When a (010)-oriented film of Al2Mg2Zn3 (about 10 Å thick (on the ordered crystal's own axes), with Hg for the outermost Mg) is calculated with DFT-PBEsol, the E_vac − EF is 4.52 eV.

We ran DFT-r2SCAN on the (11-20) surface of Ge6SiC (R3m) (5.7 Å film) and found that its surface energy per unit area is 0.84 J/m2.

When tetragonal Pd5SeSn (P4/mmm) is calculated with DFT-r2SCAN, the lattice parameter a is 4.103 Å and the unit-cell edge length c is 6.938 Å.

When cubic LuAlO3 (LuAP) (Pm-3m) is calculated with DFT-r2SCAN, the hole effective mass mh* harmonically averaged over directions is 0.743 mₑ.